{"compound": "cubic Rb-Au compound RbAu", "space_group": "Pm-3m", "system": "-1.5% (001) biaxial strain", "method": "revPBE", "energy relative to the unstrained cell [meV/atom]": 1.194, "mean in-plane stress, positive in tension [GPa]": -0.373}
{"compound": "monoclinic C1 O6 Si2", "space_group": "C2", "system": "[010] axis strained uniaxially by -2.4%", "method": "MACE-MPA-0 (machine-learned potential)", "energy relative to the unstrained cell [meV/atom]": 2.717, "uniaxial stress, positive in tension [GPa]": -3.336}
{"compound": "HfTi2Nb2N5", "space_group": "R3m", "system": "+1% uniaxial strain along [0001]", "method": "MACE-MPA-0 (machine-learned potential)", "energy relative to the unstrained cell [meV/atom]": 0.684, "uniaxial stress, positive in tension [GPa]": 2.097}
{"compound": "chalcopyrite CuInSe2", "system": "-1.5% (001) biaxial strain", "method": "SevenNet-0 (machine-learned potential)", "energy relative to the unstrained cell [meV/atom]": 1.632, "mean in-plane stress, positive in tension [GPa]": -0.708}
{"compound": "molybdenum telluride MoTe2", "system": "ultrathin sheet, biaxial in-plane strain ε = +2.4%", "method": "r2SCAN", "energy relative to the unstrained cell [meV/atom]": 13.45, "mean in-plane stress, positive in tension [N/m]": 2.396}
{"compound": "Ag8SnSe6", "space_group": "Pmn21", "system": "+3% biaxial strain in the (001) plane, other dimensions held", "method": "r2SCAN", "energy relative to the unstrained cell [meV/atom]": 11.46, "mean in-plane stress, positive in tension [GPa]": 2.545}
{"compound": "monoclinic Ge1 Mo1 Si5 W2", "space_group": "Cm", "system": "+0.75% (001) biaxial strain", "method": "PET-OMAD-S (machine-learned potential)", "energy relative to the unstrained cell [meV/atom]": 2.149, "mean in-plane stress, positive in tension [GPa]": 3.337}
{"compound": "orthorhombic O6 Si2 Ti1", "space_group": "C222", "system": "-3% (001) biaxial strain", "method": "rigid-ion Morse (force field)", "energy relative to the unstrained cell [meV/atom]": 10.63, "mean in-plane stress, positive in tension [GPa]": -3.696}
{"compound": "monoclinic Fe-Pt-Pd-Ni compound Fe2PtPdNi8", "space_group": "P2/m", "system": "+3% (001) biaxial strain, out-of-plane dimension fixed", "method": "EAM (force field)", "energy relative to the unstrained cell [meV/atom]": 22.98, "mean in-plane stress, positive in tension [GPa]": 9.668}
{"compound": "NaReO4", "space_group": "I41/a", "system": "+3.6% biaxial strain in the (001) plane, other dimensions held", "method": "MACE-MPA-0 (machine-learned potential)", "energy relative to the unstrained cell [meV/atom]": 5.530, "mean in-plane stress, positive in tension [GPa]": 1.539}
{"compound": "L12 Ni3Fe", "space_group": "Pm-3m", "system": "+1% uniaxial strain along [001]", "method": "MACE-MPA-0 (machine-learned potential)", "energy relative to the unstrained cell [meV/atom]": 0.664, "uniaxial stress, positive in tension [GPa]": 1.907}
{"compound": "Bi1 Sb1 Te3", "system": "ultrathin sheet, biaxial in-plane strain ε = +3%", "method": "PBE", "energy relative to the unstrained cell [meV/atom]": 11.73, "mean in-plane stress, positive in tension [N/m]": 1.881}
{"compound": "hexagonal Co-Al compound Co2Al5", "space_group": "P6_3/mmc", "system": "+2.4% (0001) biaxial strain", "method": "PBEsol", "remark": "doubtful", "energy relative to the unstrained cell [meV/atom]": 13.67}
{"compound": "monoclinic Ta-W-Mo compound TaWMo2", "space_group": "P2/m", "system": "-2% (001) biaxial strain", "method": "EAM (force field)", "energy relative to the unstrained cell [meV/atom]": 18.52, "mean in-plane stress, positive in tension [GPa]": -9.277}
{"compound": "Na3Ag2Cl5", "space_group": "C2/m", "system": "+1.5% uniaxial strain along [001]", "method": "PBE", "energy relative to the unstrained cell [meV/atom]": 0.299, "uniaxial stress, positive in tension [GPa]": 0.421}
{"compound": "4H-SiC", "space_group": "P6_3mc", "system": "[1-100] axis strained uniaxially by +1.6%", "method": "Vashishta (force field)", "energy relative to the unstrained cell [meV/atom]": 2.667, "uniaxial stress, positive in tension [GPa]": 5.117}
{"compound": "tetragonal tungsten molybdenum oxide W3MoO12", "space_group": "P4", "system": "+2% (001) biaxial strain", "method": "PBEsol", "energy relative to the unstrained cell [meV/atom]": 2.852, "mean in-plane stress, positive in tension [GPa]": 2.146}
{"compound": "cubic Cl1 O4 Tl1", "space_group": "F-43m", "system": "+2.25% (110) biaxial strain", "method": "PBE", "energy relative to the unstrained cell [meV/atom]": 0.458, "mean in-plane stress, positive in tension [GPa]": 0.365}
{"compound": "rhombohedral beryllium magnesium mercury sulfide BeMg3Hg3S7", "space_group": "R3m", "system": "+1.5% (0001) biaxial strain", "method": "PET-OMAD-S (machine-learned potential)", "energy relative to the unstrained cell [meV/atom]": 2.652, "mean in-plane stress, positive in tension [GPa]": 1.252}
{"compound": "tetragonal strontium hafnium titanium oxide Sr3HfTiO7", "space_group": "I4mm", "system": "+1.2% (001) biaxial strain", "method": "PBEsol", "energy relative to the unstrained cell [meV/atom]": 3.585, "mean in-plane stress, positive in tension [GPa]": 3.571}
{"compound": "AlInGa4N6", "space_group": "Cm", "system": "+0.75% shear strain between [100] and [010]", "method": "GFN1-xTB (tight binding)", "energy relative to the unstrained cell [meV/atom]": 0.115, "shear stress [GPa]": 0.365}
{"compound": "HfW2TiO8", "space_group": "Pm", "system": "-2% uniaxial strain along [010]", "method": "PET-OMat-S (machine-learned potential)", "remark": "doubtful: it relaxed to a cell whose proportions differ from the given one's by over 8%", "energy relative to the unstrained cell [meV/atom]": 4.044, "uniaxial stress, positive in tension [GPa]": -5.290}
{"compound": "monoclinic yttrium scandium nitride YSc4N5", "space_group": "C2/m", "system": "-4.5% (010) biaxial strain, out-of-plane dimension fixed", "method": "PBE", "energy relative to the unstrained cell [meV/atom]": 81.66, "mean in-plane stress, positive in tension [GPa]": -26.10}
{"compound": "trigonal magnesium cadmium oxide MgCd3O4", "space_group": "P3m1", "system": "uniaxial [0001] strain of +1%, laterally clamped", "method": "LDA", "energy relative to the unstrained cell [meV/atom]": 0.662, "uniaxial stress, positive in tension [GPa]": 1.721}
{"compound": "rhombohedral Fe-Co-Ni compound FeCoNi2", "space_group": "R-3m", "system": "-1% (0001) biaxial strain", "method": "SevenNet-l3i5 (machine-learned potential)", "energy relative to the unstrained cell [meV/atom]": 2.224, "mean in-plane stress, positive in tension [GPa]": -3.397}
{"compound": "tetragonal lanthanum iridium silicide LaIrSi3", "space_group": "I4mm", "system": "-1.5% (110) biaxial strain", "method": "MACE-MPA-0 (machine-learned potential)", "energy relative to the unstrained cell [meV/atom]": 6.035, "mean in-plane stress, positive in tension [GPa]": -3.529}
{"compound": "trigonal Ge2 Te5 Y2", "space_group": "P-3m1", "system": "+3% (0001) biaxial strain", "method": "rev-vdW-DF2", "energy relative to the unstrained cell [meV/atom]": 11.89, "mean in-plane stress, positive in tension [GPa]": 2.014}
{"compound": "15R-ZnS", "system": "uniaxial [1-100] strain of +1%, laterally clamped", "method": "Stillinger-Weber (force field)", "energy relative to the unstrained cell [meV/atom]": 0.630, "uniaxial stress, positive in tension [GPa]": 0.993}
{"compound": "cubic lithium hydride LiH", "space_group": "Fm-3m", "system": "-3% (111) biaxial strain", "method": "PBEsol", "energy relative to the unstrained cell [meV/atom]": 5.906, "mean in-plane stress, positive in tension [GPa]": -3.631}
{"compound": "monoclinic Co2 Ge1 Ni2 Si3", "space_group": "Pm", "system": "-3% (100) biaxial strain", "method": "GFN1-xTB (tight binding)", "energy relative to the unstrained cell [meV/atom]": 8.994, "mean in-plane stress, positive in tension [GPa]": -3.965}
{"compound": "Ga3AlAs3Sb", "space_group": "P3m1", "system": "+1.2% biaxial strain in the (10-10) plane", "method": "PET-OMat-S (machine-learned potential)", "energy relative to the unstrained cell [meV/atom]": 2.643, "mean in-plane stress, positive in tension [GPa]": 1.357}
{"compound": "trigonal Al2 As1 Ga2 N3", "space_group": "P3m1", "system": "[11-20] axis strained uniaxially by -1%", "method": "CHGNet 0.3.0 (machine-learned potential)", "energy relative to the unstrained cell [meV/atom]": 0.450, "uniaxial stress, positive in tension [GPa]": -1.135}